Calculated properties

With r²SCAN+rVV10, we obtain for one H2O molecule on free-standing graphene with a divacancy whose 4 rim atoms are replaced by O (at the transition state for passing through) a distance of its centre of mass from the sheet's mid-plane of 0.01 Å, a lateral distance of its centre of mass from the defect's centre of 0.23 Å, an acute angle between the line from the molecule's O to the mean of its H and the sheet's normal of 80 degrees, a Bader charge of the molecule of 0.01 e, a shortest distance from the molecule's H to the sheet's O of 1.64 Å and a shortest distance from the molecule's O to the sheet's O of 2.18 Å.
With r²SCAN+rVV10, we obtain for one H2 molecule on free-standing monolayer h-BN with a single B vacancy (dissociated and chemisorbed) (remark: one such state, which may not be the lowest) a distance of its centre of mass from the sheet's mid-plane of 0.00 Å, a lateral distance of its centre of mass from the defect's centre of 0.29 Å, a Bader charge of the molecule's atoms together of 0.93 e, a shortest distance from the molecule's H to the sheet's N of 1.01 Å, a H-H distance between the molecule's formerly bonded atoms of 1.832 Å and a largest displacement of an atom of the sheet of 0.27 Å.